First-principles data

crystal  symmetry  system  functional  remark  result
rutile TiO2  P42/mnm  Mo on Ti's site, charge -1, spin 3/2, about D2h symmetry, nucleus: Ti with 6 O at 1.90 to 2.01 Å, 2.95 Å from the atom with the most spin, mean of 2 alike  DD-PBE0 on HSE06 geometries  -  net spin on the atom (in its Voronoi cell) 0.063 electrons
HfN  Fm-3m  freestanding 2.25-nm-thick (100)-oriented thin film, 10 atomic layers  DFT-r2SCAN  -  density of states at the Fermi level 0.293 states/(eV atom)
lanthanum-doped HfO<sub>2</sub>, antipolar orthorhombic phase (Pbca), 12.5% of cation sites doped, 3.12% of oxygen sites vacant as compensation  -  clamped to the polar phase's (001) plane at 0% biaxial strain, in its own lowest orientation, one quasi-random Hf28La4O62 cell  DFT-PBEsol  not checked against measurements  shortest edge of the pseudocubic cell 5.091 Å; middle edge of the pseudocubic cell 5.131 Å; longest edge of the pseudocubic cell 5.261 Å
the reaction Si3H8* → SiH3SiH2* + SiH3* on Si-terminated TaSi2(10-12) precovered with 7.9 Br per nm²  -  1.53 nm² cell  rev-vdW-DF2  this method missed its lab check on clean surfaces' barriers; the surface itself rearranges; an adsorbed state may be short-lived; the layer has a lower arrangement that the search missed; the layer rearranges into a higher form than its reference, and a lower one may exist; may include a further rebuilding of the surface; only an estimate, as no saddle converged  reverse activation barrier from the separately adsorbed products 1.16 eV
SiC  F-43m  in compression along [110], other stresses relaxed  DFT-r2SCAN  past the first instability in r2SCAN  distance between the Si-C neighbours that the load stretches most (at 14% compressive strain) 1.859 Å; distance between the Si-C neighbours that the load stretches most (at 16% compressive strain) 1.852 Å; distance between the Si-C neighbours that the load stretches most (at 18% compressive strain) 1.846 Å; distance between the Si-C neighbours that the load stretches most (at 20% compressive strain) 1.842 Å; distance between the Si-C neighbours that the load stretches most (at 20.8% compressive strain) 1.842 Å; distance between the Si-C neighbours that the load stretches most (at 22% compressive strain) 1.843 Å
one Ir adatom at the triangular-microfaceted B step of the Re(0001) surface  -  -  DFT-PBEsol  the same calculation in r2SCAN+rVV10 missed its lab check on metal adatoms  adsorption energy at the step's foot, from the free atom (negative if bound) -8.366 eV
Rh interstitial in a-AlN  -  charge 0, mean over cells  HSE06 on r2SCAN geometries  not checked against measurements; a learned potential made the glass  barrier to migrate 10 Å from its lowest site 3.23 eV
initially bare TiN(100), then modified (N replaced by 3 Cl: 1.4 per nm²)  -  recoil ejection of TiCl from the surface, kick along the outward normal to the group TiCl as a whole with ligands that it shared with its neighbours, which has 4 Ti-N and 3 Cl-Ti bonds to the surface and whose Ti lies 2.53 Å below the highest atom, 0.71 nm² cell at 0 K  DFT-r2SCAN  -  mean Bader charge of the Ti bonded to it (before the kick) 1.68 e
wurtzite GaN  P6<sub>3</sub>mc  point defect Ru<sub>Ga</sub>, charge +2, spin 1/2, about Cs symmetry, nucleus: Ga with 4 N at 1.92 to 2.02 Å, 3.24 Å from the atom with the most spin, mean of 2 alike  PBEsol on HSE06 geometries  the isotropic part lacks core polarization  isotropic ⁶⁹Ga hyperfine coupling a 8.56 MHz; axial ⁶⁹Ga hyperfine coupling b (A∥ = a + 2b) 2.07 MHz
interstitial C near the interface of nitrided SiO2 on the polar faces of 4H-SiC  -  0.6 Å into the amorphous SiO2 from interface 2, the C face, (000-1), of 4H-SiC against nitrided SiO2, bonded to 1 C + 3 Si at charge +2, bonded to 1 C + 2 Si at charge -4, Fermi level at the VBM of 4H-SiC, against graphite  DFT-HSE06  one site in one model; includes a wider rearrangement of the stack; its rebonding leaves an atom further out short of a bond; the defect moves or rebonds away from this site; not checked against measurements  formation energy (charge -2) 9.27 eV
RhH(PF<sub>3</sub>)<sub>4</sub> + Cl → Rh(PF<sub>3</sub>)<sub>4</sub> + HCl abstraction transition state in the gas phase  -  doublet path  ωB97X-D3(BJ)  -  Rh-H distance (breaking bond) 1.64 Å; Rh-H Mayer bond order (breaking bond) 0.60; Cl-H distance (forming bond) 1.79 Å; Cl-H Mayer bond order (forming bond) 0.27
IrO<sub>2</sub>  P4<sub>2</sub>/mnm  point defect Zn<sub>i</sub>  optB86b-vdW on r2SCAN geometries  not checked against measurements  solution energy (against bulk Zn) 2.16 eV
amorphous In-Ga-Zn-O (In:Ga:Zn = 2:1:2)  -  O atom (bonded to 2 In and 2 Zn; 3.19 Å from the defect) at interstitial H (charge -1; as H on metal; nearest metals Zn at 1.6 Å, In at 1.9 Å, Ga at 3.4 Å, Zn at 3.5 Å and Zn at 3.5 Å)  DFT-r2SCAN  such values missed their lab check; a learned potential made the glass; usually not the lowest form at this charge  quadrupole coupling C_Q of ¹⁷O 0.98 MHz; field-gradient asymmetry η 0.55
bare GeO<sub>2</sub>(110) in the rutile structure  -  ordered monolayer of the amine C8H19N (R-NH2 → RNH2*, R = octyl), 4.2 molecules per nm², 3 per cell  rev-vdW-DF2  this kind of calculation missed its lab check; sensitive to the slab's thickness; such changes were mostly too negative; not every molecule is bonded to the surface  change in work function on coating (the step in the vacuum level, with no band bending) -2.82 eV
Co  P6<sub>3</sub>/mmc  in shear on (0001) along [1-100], other stresses relaxed  DFT-PBEsol  -  strain normal to the plane (at 14% shear strain) 0.6 %
GeSe (amorphous)  -  one H2O molecule, at one cell's lowest site, centred 3.1 Å from the nearest atom of the undisturbed glass, closest contact O to Ge 3.01 Å  rev-vdW-DF2 on r2SCAN+rVV10 geometries  not checked against measurements; a learned potential made the glass  solution energy (from the free gas, negative if bound) -0.60 eV
transition state for diffusion of N into the Al-terminated θ-CuAl2(001) surface  -  the most weakly bound atom of an adsorbed layer of 9.6 N atoms/nm² (7 per cell), with the others left on the surface, between its most stable site up to 2.15 Å deep and that 2.15 to 5 Å deep  rev-vdW-DF2  the layer reconstructs the surface, and other reconstructions may be lower; a whole plane shifted sideways, so it may depend on the slab's size; the saddle leads to a state with another adatom moved  largest displacement of a host atom (in the cell, from all its N atoms together) 1.41 Å; strain energy of the host lattice (in the cell, from all its N atoms together) 3.84 eV
Cl diffusion along the Σ7 (321)[-111] symmetric tilt grain boundary in fcc Cu  -  -  RPBE  the same calculation in r2SCAN missed its lab check  activation energy including any defect formation (along [-111]) 0.87 eV; activation energy including any defect formation (along [1-45]) 0.87 eV
one H atom replacing an Si atom in the topmost plane of the CsCl-type RuSi(110) surface terminated by both Ru and Si  -  H sits at the side of the vacancy, whose formation is included  RPBE on rescaled rev-vdW-DF2 geometries  the same calculation in rev-vdW-DF2 missed its lab check on pure metals  substitution energy (H taken from gaseous ½ H2, Si returned to solid Si) 1.59 eV; segregation energy (from the like site 4.2 Å deep, negative if this site is favored) -0.21 eV
wurtzite GaN alloyed with Li and Ti at 12.5% and 25% of the cation sites, respectively  -  stress-free, one quasi-random Ga30Ti12Li6N48 cell, lowest unconstrained path found for polarization reversal in 48 formula units  DFT-PBEsol  not checked against measurements  switching barrier 58.8 meV per formula unit
FE Hf<sub>0.5</sub>Zr<sub>0.5</sub>O<sub>2</sub>(001) (Pca2_1) between (001)-oriented copper plates with no voltage across them  -  8 cation planes thick, ordered alloy, fcc Cu strained to fit the film, abrupt single-domain model, polarization counted from cubic fluorite  self-consistent HSE06 on r2SCAN+rVV10 geometries  the same calculation in HSE06 missed its lab check; a hybrid is unreliable in the metal  electron barrier (interface that the polarization points away from) 2.13 eV; electron barrier (interface that the polarization points toward) 2.45 eV; hole barrier (interface that the polarization points away from) 3.63 eV; hole barrier (interface that the polarization points toward) 3.31 eV
zinc-blende BN  -  (Mg<sub>B</sub> + Si<sub>B</sub>) complex, charge 0  DFT-r2SCAN  -  Bader charge of B (mean over 6 atoms 3.4 Å from the defect's centre) 2.20 e; Bader charge of B (one atom 3.8 Å from the defect's centre) 2.20 e; Bader charge of B (one atom 3.9 Å from the defect's centre) 2.20 e
*HCHO → *HCO + *H on CH<sub>3</sub>*-precovered Ru(0001), 5.9 CH<sub>3</sub>* nm⁻²  -  1.02 nm² cell  harmonic transition-state theory on rev-vdW-DF2  this method missed its lab check on clean surfaces' barriers; an adsorbed state may be short-lived  log10 of the backward rate constant in s⁻¹ (300 °C, per site at unit coverages) 6.7
wurtzite AlN  -  (Mg<sub>Al</sub> + Si<sub>Al</sub>) complex, charge 0  DFT-r2SCAN  -  Bader charge of N (one atom 1.1 Å from the defect's centre) -2.35 e; Bader charge of N (mean over 2 atoms 2.4 Å from the defect's centre) -2.38 e; Bader charge of N (mean over 2 atoms 2.6 Å from the defect's centre) -2.37 e; Bader charge of Al (one atom 2.6 Å from the defect's centre) 2.40 e; Bader charge of N (one atom 3.2 Å from the defect's centre) -2.38 e; Bader charge of N (mean over 2 atoms 3.4 Å from the defect's centre) -2.38 e